DFT results

a free-standing (001) film of 8 cation layers cut from tetragonal (P42/nmc) ZrO2, indexed on a 3.6 × 3.6 × 5.2 Å cell, in-plane lattice relaxed, with areas as cut, bare by one-shot HSE06 on r2SCAN+rVV10 orbitals and geometries (remark: not checked against measurements; the film left that phase as it relaxed, and what it became depends on the search; the k-mesh can miss a band edge) -> ionisation energy (mean of both faces) 9.03 eV, electron affinity (mean of both faces) 3.40 eV, calculated band gap (counting any surface states) 5.63 eV
freestanding HfO2 membrane with (001) faces and 6 cation layers, derived from the monoclinic P21/c polymorph, 26 Å² surface cell, 4 H2O added to each of the top and bottom faces by r2SCAN+rVV10 (remark: the same calculation in HSE06 missed its lab check; some molecules are loosely bound and turn easily; sensitive to the arrangement of H; the k-mesh can miss a band edge) -> ionisation energy (from the bulk band edge, mean of both faces) 6.74 eV
free-standing (101) slab of polar orthorhombic (Pca21) Hf0.5Zr0.5O2 with 3 cation layers, polar c axis, alternating Hf/Zr layers, bare surfaces named for the polarization before relaxation by one-shot HSE06 on r2SCAN+rVV10 orbitals and geometries (remark: not checked against measurements; the film left that phase as it relaxed, and what it became depends on the search; the k-mesh can miss a band edge) -> ionisation energy (polarization's positive face) 7.86 eV, ionisation energy (polarization's negative face) 7.78 eV, electron affinity (polarization's positive face) 2.78 eV, electron affinity (polarization's negative face) 2.71 eV, calculated band gap (counting any surface states) 5.07 eV